Calculated properties

## Ir5Mg3Si2 [#127]
DFT-r2SCAN results
reflectance (450 nm): 44 %
reflectance (550 nm): 51 %
reflectance (633 nm): 55 %
reflectance (650 nm): 55 %

## IrNi2Si [#69]
DFT-r2SCAN results
reflectance (450 nm): 56 %
reflectance (550 nm): 58 %
reflectance (633 nm): 56 %
reflectance (650 nm): 57 %

## AlIn3Pd4 [#123]
DFT-r2SCAN results
reflectance (450 nm): 41 %
reflectance (550 nm): 44 %
reflectance (633 nm): 53 %
reflectance (650 nm): 59 %

## RhAuBi2 [P-3m1]
DFT-r2SCAN results
reflectance (450 nm): 59 %
reflectance (550 nm): 64 %
reflectance (633 nm): 64 %
reflectance (650 nm): 64 %

## Ga3MgSc4 [#166]
DFT-r2SCAN results
reflectance (450 nm): 59 %
reflectance (550 nm): 57 %
reflectance (633 nm): 58 %
reflectance (650 nm): 59 %

## Ni5SrSi2 [#71]
DFT-r2SCAN results
reflectance (450 nm): 51 %
reflectance (550 nm): 59 %
reflectance (633 nm): 62 %
reflectance (650 nm): 63 %

## Rh6BaB4 [#191]
DFT-r2SCAN results
reflectance (450 nm): 41 %
reflectance (550 nm): 49 %
reflectance (633 nm): 54 %
reflectance (650 nm): 55 %

## ScTiSi2 [Amm2]
DFT-r2SCAN results
reflectance (450 nm): 44 %
reflectance (550 nm): 47 %
reflectance (633 nm): 46 %
reflectance (650 nm): 46 %